Compound & System & Method & d$_{TS}$(C-I), breaking bond [Å] & Magnitude of the TS imaginary frequency with the slab atoms held fixed [cm^-1] & net charge on the adsorbate at the saddle point (Bader partitioning) [e] & Zero-point vibrational energy correction to the forward reaction barrier [eV] \\
\hline
CH$_{3}$CH$_{2}$I(a) → C$_{2}$H$_{5}$(a) + I(a) on the Ru(0001) surface with a preadsorbed chlorine density of 5.9 atoms/nm² & surface cell area 1.02 nm² & rev-vdW-DF2 & 3.00 & 70 & 0.10 & -0.07 \\